DFT results

Ge3Si5 (Amm2), +1.5% biaxial strain in the (001) plane
functional: r²SCAN
lowest optical phonon at the zone centre (negative if imaginary): 88.47 cm⁻¹

ordered Sn0.25Si0.25Ge0.5 (P3m1, #156)
functional: LDA
lowest optical phonon at the zone centre (negative if imaginary): 47.76 cm⁻¹